Calculated properties

* ordered NaGa$_{0.5}$Al$_{0.5}$Te$_2$ (I$\bar{4}$, no. 82): r²SCAN+rVV10 modulus of the aluminum nuclear quadrupole coupling e²Qq/h 4.52 MHz, position of the highest-frequency peak in the aluminum NQR spectrum 1.36 MHz, electric field gradient V$_{zz}$ at Te -30.4 ×10²¹ V/m², EFG asymmetry parameter η at the Te site 0.97
* Sc$_6$NiCu (I4/mmm, no. 139): r2SCAN modulus of the copper nuclear quadrupole coupling e²Qq/h 2.83 MHz, position of the highest-frequency peak in the copper NQR spectrum 1.41 MHz
* C$_{12}$H$_{24}$Br$_2$N$_6$S$_3$Zn (R3, no. 146): r²SCAN+rVV10 modulus of the sulfur nuclear quadrupole coupling e²Qq/h 36.1 MHz, position of the highest-frequency peak in the sulfur NQR spectrum 18.6 MHz
* Na$_2$CaZrO$_4$ (P2/m, no. 10): r2SCAN modulus of the zirconium nuclear quadrupole coupling e²Qq/h 49.1 MHz, position of the highest-frequency peak in the zirconium NQR spectrum 13.3 MHz
* Pd2ZrGe (Cmcm): r2SCAN modulus of the zirconium nuclear quadrupole coupling e²Qq/h 13.2 MHz, position of the highest-frequency peak in the zirconium NQR spectrum 3.84 MHz, electric field gradient V$_{zz}$ at Ge -2.60 ×10²¹ V/m², EFG asymmetry parameter η at the Ge site 0.66, modulus of the germanium nuclear quadrupole coupling e²Qq/h 12.3 MHz, position of the highest-frequency peak in the germanium NQR spectrum 1.98 MHz
* Ba2ZnSi2S7 (C2/c): r²SCAN+rVV10 modulus of the zinc nuclear quadrupole coupling e²Qq/h 7.54 MHz, position of the highest-frequency peak in the zinc NQR spectrum 2.17 MHz, electric field gradient V$_{zz}$ at Si 3.32 ×10²¹ V/m², EFG asymmetry parameter η at the Si site 0.64
* ordered LaNi$_2$Ga$_{0.5}$Al$_{0.5}$ (P$\bar{3}$m1, no. 164): r2SCAN modulus of the gallium nuclear quadrupole coupling e²Qq/h 47.8 MHz, position of the highest-frequency peak in the gallium NQR spectrum 23.9 MHz, electric field gradient V$_{zz}$ at Al 3.76 ×10²¹ V/m², EFG asymmetry parameter η at the Al site 0.00, modulus of the aluminum nuclear quadrupole coupling e²Qq/h 13.3 MHz, position of the highest-frequency peak in the aluminum NQR spectrum 4.00 MHz
* Ba$_2$Sc$_2$Sb$_2$As (I4/mmm, no. 139): r²SCAN+rVV10 modulus of the scandium nuclear quadrupole coupling e²Qq/h 43.0 MHz, position of the highest-frequency peak in the scandium NQR spectrum 9.15 MHz, electric field gradient V$_{zz}$ at Sb -2.36 ×10²¹ V/m², EFG asymmetry parameter η at the Sb site 0.00, modulus of the antimony nuclear quadrupole coupling e²Qq/h 30.9 MHz, position of the highest-frequency peak in the antimony NQR spectrum 9.28 MHz
* PtCu$_2$Ga$_2$ (C2/m, no. 12): r2SCAN modulus of the gallium nuclear quadrupole coupling e²Qq/h 22.1 MHz, position of the highest-frequency peak in the gallium NQR spectrum 12.4 MHz
* K$_2$SrCu$_3$F$_{12}$ (R$\bar{3}$m, no. 166): r2SCAN modulus of the strontium nuclear quadrupole coupling e²Qq/h 63.3 MHz, position of the highest-frequency peak in the strontium NQR spectrum 10.5 MHz, electric field gradient V$_{zz}$ at Cu -7.04 ×10²¹ V/m², EFG asymmetry parameter η at the Cu site 0.02, modulus of the copper nuclear quadrupole coupling e²Qq/h 37.4 MHz, position of the highest-frequency peak in the copper NQR spectrum 18.7 MHz
* K$_2$CaMgBr$_6$ (P2$_1$/c, no. 14): r²SCAN+rVV10 modulus of the calcium nuclear quadrupole coupling e²Qq/h 0.308 MHz, position of the highest-frequency peak in the calcium NQR spectrum 0.066 MHz, electric field gradient V$_{zz}$ at Mg 0.169 ×10²¹ V/m², EFG asymmetry parameter η at the Mg site 0.71, modulus of the magnesium nuclear quadrupole coupling e²Qq/h 0.814 MHz, position of the highest-frequency peak in the magnesium NQR spectrum 0.226 MHz
* MgZr2Ir2 (P4/mbm): r2SCAN modulus of the zirconium nuclear quadrupole coupling e²Qq/h 30.7 MHz, position of the highest-frequency peak in the zirconium NQR spectrum 8.81 MHz
* Tl$_2$Ag$_2$MnO$_6$ (C2/m, no. 12): r2SCAN modulus of the manganese nuclear quadrupole coupling e²Qq/h 24.2 MHz, position of the highest-frequency peak in the manganese NQR spectrum 7.19 MHz
* CsCu$_2$TcBr$_8$ (C2/m, no. 12): r²SCAN+U+rVV10 modulus of the copper nuclear quadrupole coupling e²Qq/h 10.1 MHz, position of the highest-frequency peak in the copper NQR spectrum 5.75 MHz, electric field gradient V$_{zz}$ at Tc -1.89 ×10²¹ V/m², EFG asymmetry parameter η at the Tc site 0.82, modulus of the technetium nuclear quadrupole coupling e²Qq/h 5.88 MHz, position of the highest-frequency peak in the technetium NQR spectrum 0.925 MHz
* Pd$_3$GaAs (Pmc2$_1$, no. 26): r2SCAN modulus of the arsenic nuclear quadrupole coupling e²Qq/h 70.8 MHz, position of the highest-frequency peak in the arsenic NQR spectrum 39.8 MHz
* NbV5Ga2 (Pbam): r2SCAN modulus of the gallium nuclear quadrupole coupling e²Qq/h 8.50 MHz, position of the highest-frequency peak in the gallium NQR spectrum 4.27 MHz
* Ba$_2$MnB$_6$O$_{12}$ (R$\bar{3}$, no. 148): r²SCAN+U modulus of the manganese nuclear quadrupole coupling e²Qq/h 17.8 MHz, position of the highest-frequency peak in the manganese NQR spectrum 5.34 MHz, electric field gradient V$_{zz}$ at B 2.56 ×10²¹ V/m², EFG asymmetry parameter η at the B site 0.66, modulus of the boron nuclear quadrupole coupling e²Qq/h 2.51 MHz, position of the highest-frequency peak in the boron NQR spectrum 1.34 MHz
* Ga2Te2IBr (Cm): r²SCAN+rVV10 modulus of the bromine nuclear quadrupole coupling e²Qq/h 314 MHz, position of the highest-frequency peak in the bromine NQR spectrum 157 MHz
* Rb2K3BaBr6 (C2/m): r²SCAN+rVV10 modulus of the barium nuclear quadrupole coupling e²Qq/h 10.4 MHz, position of the highest-frequency peak in the barium NQR spectrum 5.31 MHz
* BaPdCu (P$\bar{6}$m2, no. 187): r2SCAN modulus of the palladium nuclear quadrupole coupling e²Qq/h 123 MHz, position of the highest-frequency peak in the palladium NQR spectrum 36.9 MHz, electric field gradient V$_{zz}$ at Cu 5.89 ×10²¹ V/m², EFG asymmetry parameter η at the Cu site 0.00, modulus of the copper nuclear quadrupole coupling e²Qq/h 31.3 MHz, position of the highest-frequency peak in the copper NQR spectrum 15.7 MHz
* HfTaCo (Ima2, no. 46): r2SCAN modulus of the tantalum nuclear quadrupole coupling e²Qq/h 1337 MHz, position of the highest-frequency peak in the tantalum NQR spectrum 257 MHz, electric field gradient V$_{zz}$ at Co -2.03 ×10²¹ V/m², EFG asymmetry parameter η at the Co site 0.31, modulus of the cobalt nuclear quadrupole coupling e²Qq/h 20.6 MHz, position of the highest-frequency peak in the cobalt NQR spectrum 4.37 MHz
* BaPdScS$_3$ (Cmcm, no. 63): r2SCAN modulus of the scandium nuclear quadrupole coupling e²Qq/h 6.20 MHz, position of the highest-frequency peak in the scandium NQR spectrum 1.33 MHz
* V$_5$Mo$_2$Cr (Pbam, no. 55): r2SCAN modulus of the chromium nuclear quadrupole coupling e²Qq/h 4.64 MHz, position of the highest-frequency peak in the chromium NQR spectrum 2.39 MHz
* NaLaGa$_4$ (P$\bar{6}$m2, no. 187): r2SCAN modulus of the lanthanum nuclear quadrupole coupling e²Qq/h 15.2 MHz, position of the highest-frequency peak in the lanthanum NQR spectrum 3.26 MHz